compound & symmetry & system & theory & remark & result \\
\hline
trigonal Cd₄Hg₂SSe₅ & P3m1 & under biaxial strain of -0.8% in the (112̄0) plane & PBE+D3 & - & volume 28.5 Å³ per atom \\
B1-MoN & - & - & PW91 & doubtful: it includes the strain energy of another functional's geometry & energy relative to the P63mc structure 387.9 meV/atom \\
Pb3ZrHf2O9 & Pmm2 & on the lattice of Pb3ZrTi2O9 & r2SCAN & - & lowest optical phonon at the zone centre (negative if imaginary) 22.64 cm⁻¹; mean electronic relative permittivity 5.574; long-wavelength refractive index (mean over directions) 2.361 \\
orthorhombic CdB₄Si & Pmmm & - & PET-MAD-S 1.6 (machine-learned potential) & - & shear modulus (Hill average) 46.35 GPa; Young's modulus (Hill average) 125.8 GPa; Poisson's ratio (Hill average) 0.357; longitudinal speed of sound in a polycrystal 6.464 km/s; transverse speed of sound in a polycrystal 3.044 km/s; elastic Debye temperature 470.8 K \\
monoclinic In₆P₂As₃Sb & Cm & - & PET-OMAD-S (machine-learned potential) & - & bulk modulus 54 GPa \\
Ga2TeS & P4/mmm & - & PBE & - & formation energy -0.04 eV per atom \\
monoclinic chromium iron cobalt nitride CrFeCo₂N₄ & Cm & under biaxial strain of -1% in the (001) plane & LDA & - & density of states within about 0.2 eV of the Fermi level 0.721 states/eV per atom \\
Cr2O3 & R-3c & +1% biaxial strain in the (11-20) plane & PBEsol & doubtful & hole mass (harmonic mean over directions) 4.767 m_e \\
Sc3Ga2AlN6 & Cm & - & r2SCAN & - & formation energy -1.38 eV per atom \\
rhombohedral ordered Ge₀.₅Si₂.₅N₄ & R3̄m & under 12 GPa & AM05 & - & electron effective mass 0.33 electron masses \\
NiPd & P-6m2 & - & PBEsol & - & bulk modulus 206 GPa \\
Sc2AlGaO6 & R3 & +2.4% biaxial strain in the (0001) plane, other dimensions held & SevenNet-l3i5 (machine-learned potential) & - & energy relative to the unstrained cell 17.34 meV/atom; mean in-plane stress, positive in tension 10.45 GPa \\